Simulation summary

Hf2 La4 O12 Zr1 (space group R-3) by r2SCAN meta-GGA (remark: doubtful: it includes the strain energy of another functional's geometry) => energy of mixing from La4Zr3O12 and La4Hf3O12 in the R-3 structure 2.174 meV/atom